Calculated properties

| crystal | space group | case | theory | remark | result |
|---|---|---|---|---|---|
| Be3Ni2B | P63/mmc | compare: mixture | PBEsol against the same mixture | - | ΔE vs. competing-phase mixture (PBEsol) 33 meV atom⁻¹ |
| Te8O17F15 | P1 | - | HSE06 | - | net magnetic moment μ 0.0 μB per atom |
| WTiSi | Fmmm | - | r²SCAN | - | formation energy from the elements -0.5 eV atom⁻¹ |
| Ta2Hf2MgC2 | R-3m | - | r²SCAN | the magnetic order is undecided | net magnetic moment μ 0.0 μB per atom |
| AlCdGeAs3 | Cc | - | r2SCAN+rVV10 | - | formation energy from the elements -0.3 eV atom⁻¹ |
| AlOF | Pmn21 | - | r²SCAN | - | bulk modulus B 155 GPa |
| SnAlN | P3m1 | - | r2SCAN+rVV10 | - | volume per atom 16 Å³ per atom |
| AlFeCu2O5 | P-1 | - | r2SCAN+U | - | highest magnetic moment on any atom 3.98 Bohr magnetons; saturation magnetization 0.00 T; energy gain of the FM state over the most stable alternative spin configuration -41 meV per magnetic atom |
| RuInNi2O6(0001) surface | R3 | - | r2SCAN+U | - | surface energy per unit area 1.2 J/m2 |
| InLi4O2 | R-3m | without spin polarization | r²SCAN | - | volume per atom 11 Å³ per atom |
| Mg6La3Sb7O28 | P-1 | - | r²SCAN | - | net magnetic moment μ 0.0 μB per atom |
| Be4LiBN4(021) surface | Pmmn | - | r²SCAN | - | ionization potential 4.2 eV |
| Mn2AlO6H | Pmn21 | - | the RPA on the volume (on r2SCAN's orbitals) | - | equilibrium volume V0 within the random phase approximation (RPA) 8.47 Å³ per atom |
| Zr2Mn2YLi3N6 | Cm | - | HSE06 | - | theoretical direct gap Eg^dir 2.59 eV |
| MgVSe2 | R-3m | bands: r2scan | constrained RPA (on r2SCAN's bands without spin) | - | Hubbard parameter U of the frontier d bands in the constrained random-phase approximation 2.3 eV; Hund's exchange JH of the frontier d bands from constrained RPA 0.38 eV; U/W for the frontier d manifold in the constrained random-phase approximation 1.46; ratio (cost of electron transfer between two ions)/(orbital broadening by hopping) 1.99 |
| La4Al2O9 | P21/c | no spin | r²SCAN | - | density 5.28 g/cm^3; cohesive energy per atom 6.86 eV atom⁻¹ |
| FeZnO2 | Fdd2 | - | r2SCAN+U | - | density 5.25 g/cm^3; energy relative to competing phases 54 meV atom⁻¹ |
| SrPrFe2O5F | Imm2 | - | r²SCAN | 4f moments left out | net magnetic moment μ 0.0 μB per atom |
| VFeLa2O6 | P21/c | - | r2SCAN+U | - | density 6.54 g/cm^3; energy relative to competing phases 7 meV atom⁻¹ |
| hexagonal CoO | - | double counting: following, kelvin: 600 | PBEsol+DMFT at 600 K | - | smaller of the magnetic-ion shares of the valence and conduction band edge states in DMFT, taken as 0 when no gap exists or a wide band sets it 0.00 % |
| B21C2 | C2/m | - | r²SCAN | - | cohesive energy per atom 6.39 eV atom⁻¹ |
| Ir2Os5B7 | P-6m2 | - | the RPA on the bulk modulus (on r2SCAN's orbitals) | - | B_RPA 356 GPa |
| AlZr2Sb2 | P21 | - | r2SCAN+rVV10 | - | volume per atom 22 Å³ per atom |
| ordered Sc0.4Ga0.6N | Pmn21 | - | r²SCAN | - | volume per atom 12 Å³ per atom |
| Al2RhFe(213) surface | I4/mmm | - | r²SCAN | - | surface energy per unit area 2.1 J/m2 |
| Ti4NbAl | P21/m | - | r²SCAN | the magnetic order is undecided | net magnetic moment μ 0.0 μB per atom |
| VFeO3 | C2/m | - | r²SCAN | - | shear modulus 42 GPa; elastic modulus (E) 117 GPa |
| CsTi2BiTe | I4mm | - | r²SCAN | - | net magnetic moment μ 0.0 μB per atom |
| CdAuPtY | F-43m | - | r2SCAN+rVV10 | - | net magnetic moment μ 0.0 μB per atom |
| PtCo2S3 | P42/mmc | - | r2SCAN+rVV10 | - | formation energy from the elements -0.5 eV atom⁻¹ |
| Ga2Mn2C | P63/mmc | - | r²SCAN | - | volume per atom 13 Å³ per atom |
| CoMnSi(21-31) surface | P-62m | - | r²SCAN | - | surface energy per unit area 2.0 J/m2 |